First-principles data

* ZnSe6 (space group C2), gap: HSE06, wavelength: 589, thickness: 500: an independent-particle absorption spectrum (r²SCAN+rVV10, shifted to HSE06's gap) calculated energy of the absorption threshold above the fundamental gap 0.10 eV, spread in the absorption edge across light polarizations 0.21 eV, optical absorption coefficient α at 589 nm 2.27 per μm, theoretical maximum solar cell efficiency for a film 500 nm thick 22.2 %, optical constant n at 589 nm 4.31, Δn(589 nm) 1.236
* CdLuCCl (space group P-3m1), gap: own, wavelength: 589, thickness: 500: r²SCAN+rVV10 calculated energy of the absorption threshold above the fundamental gap 0.15 eV, calculated Kane energy at the minimum direct band gap 0.23 eV, spread in the absorption edge across light polarizations 0.23 eV, optical absorption coefficient α at 589 nm 4.81 per μm, theoretical maximum solar cell efficiency for a film 500 nm thick 25.1 %, optical constant n at 589 nm 3.28
* ZnCd3Li4P4 (space group I-42m), gap: HSE06, wavelength: 1550, thickness: 500: an independent-particle absorption spectrum (r²SCAN, shifted to HSE06's gap) calculated energy of the absorption threshold above the fundamental gap 0.04 eV, optical constant n at 1550 nm 3.01, Δn(1550 nm) 0.006
* Sn2ZrSeS5 (space group P3m1), gap: HSE06, wavelength: 589, thickness: 500: an independent-particle absorption spectrum (r²SCAN+rVV10, shifted to HSE06's gap) calculated energy of the absorption threshold above the fundamental gap 0.85 eV, spread in the absorption edge across light polarizations 0.36 eV, optical absorption coefficient α at 589 nm 5.19 per μm, theoretical maximum solar cell efficiency for a film 500 nm thick 10.9 %, optical constant n at 589 nm 3.42, Δn(589 nm) 0.609
* AgBaP (space group P63/mmc), gap: HSE06, wavelength: 589, thickness: 500: an independent-particle absorption spectrum (r²SCAN, shifted to HSE06's gap) calculated energy of the absorption threshold above the fundamental gap 0.07 eV, spread in the absorption edge across light polarizations 1.06 eV, optical absorption coefficient α at 589 nm 12.92 per μm, theoretical maximum solar cell efficiency for a film 500 nm thick 27.9 %
* Ga6S7 (space group P-3m1), gap: own, wavelength: 1550, thickness: 500: r²SCAN calculated energy of the absorption threshold above the fundamental gap 1.35 eV, calculated Kane energy at the minimum direct band gap 0.13 eV, optical constant n at 1550 nm 2.56, Δn(1550 nm) 0.005
* K4TaSe4F (space group P-43m), gap: G0W0, wavelength: 589, thickness: 500: an independent-particle absorption spectrum (r²SCAN, shifted to G0W0's gap) calculated energy of the absorption threshold above the fundamental gap 0.13 eV, optical constant n at 589 nm 1.91, Δn(589 nm) 0.000
* NbSe2Cl2 (space group C2/m), gap: HSE06, wavelength: 589, thickness: 500: an independent-particle absorption spectrum (r²SCAN, shifted to HSE06's gap) calculated energy of the absorption threshold above the fundamental gap 0.28 eV, optical constant n at 589 nm 2.72, Δn(589 nm) 0.405
* MgCl2 (magnesium chloride) (space group Pnma), gap: HSE06, wavelength: 589, thickness: 500: an independent-particle absorption spectrum (r²SCAN+rVV10, shifted to HSE06's gap) calculated energy of the absorption threshold above the fundamental gap 0.11 eV, spread in the absorption edge across light polarizations 0.36 eV, optical absorption coefficient α at 589 nm 0.00 per μm, theoretical maximum solar cell efficiency for a film 500 nm thick 0.0 %, optical constant n at 589 nm 1.74, Δn(589 nm) 0.019 [measured: MgCl2 (R-3m): refractive index = 1.59 (298 K)]
* Al2TeO6 (space group P-31m): an independent-particle absorption spectrum (r²SCAN+rVV10, shifted to G0W0's gap) calculated energy of the absorption threshold above the fundamental gap 0.06 eV
* LiNbF6 (lithium hexafluoroniobate) (space group Fm-3m), gap: own, wavelength: 589, thickness: 500: r²SCAN calculated energy of the absorption threshold above the fundamental gap 0.06 eV, calculated Kane energy at the minimum direct band gap 0.00 eV, spread in the absorption edge across light polarizations 0.00 eV, optical absorption coefficient α at 589 nm 0.00 per μm, theoretical maximum solar cell efficiency for a film 500 nm thick 0.0 %, optical constant n at 589 nm 1.56
* Rb2Te2 (space group Pbam), gap: HSE06, wavelength: 500, thickness: 500: an independent-particle absorption spectrum (r²SCAN+rVV10, shifted to HSE06's gap) calculated energy of the absorption threshold above the fundamental gap 0.59 eV, spread in the absorption edge across light polarizations 1.09 eV, optical absorption coefficient α at 500 nm 45.13 per μm, theoretical maximum solar cell efficiency for a film 500 nm thick 13.5 %, optical constant n at 500 nm 3.27, Δn(500 nm) 2.136
* TeBr2Cl2 (space group P2/c), gap: G0W0, wavelength: 589, thickness: 500: an independent-particle absorption spectrum (r²SCAN+rVV10, shifted to G0W0's gap) calculated energy of the absorption threshold above the fundamental gap 0.03 eV, optical constant n at 589 nm 2.31, Δn(589 nm) 0.303
* LuBO3 (space group C2/m), gap: HSE06, wavelength: 400, thickness: 500: an independent-particle absorption spectrum (r²SCAN, shifted to HSE06's gap) calculated energy of the absorption threshold above the fundamental gap 0.75 eV, spread in the absorption edge across light polarizations 0.58 eV, optical absorption coefficient α at 400 nm 0.00 per μm, theoretical maximum solar cell efficiency for a film 500 nm thick 0.0 %, Vd 62.2
* SrSn4Ta4O15 (space group P-3m1), gap: G0W0, wavelength: 285, thickness: 500: an independent-particle absorption spectrum (r²SCAN, shifted to G0W0's gap) calculated energy of the absorption threshold above the fundamental gap 0.42 eV, optical constant n at 285 nm 2.91, Δn(285 nm) 0.619
* LiK5Sb2 (space group P63/mmc), gap: HSE06, wavelength: 589, thickness: 50: an independent-particle absorption spectrum (r²SCAN, shifted to HSE06's gap) calculated energy of the absorption threshold above the fundamental gap 0.30 eV, optical constant n at 589 nm 3.19, Δn(589 nm) 0.749